First-principles data

With r2SCAN+U, with Tb³⁺ and U = 5 eV, we obtain for orthoferrite TbFeO3 (U: 5, valence: 3) a position of the highest occupied 4f level (r2SCAN+U) of -1.5 eV and a bottom of the unoccupied 4f states (r2SCAN+U) of 4.7 eV.

With DFT (r2SCAN), we obtain for the (211) surface of Zn2GeS4 [Pmn21] a γ_surf of 0.53 J/m2.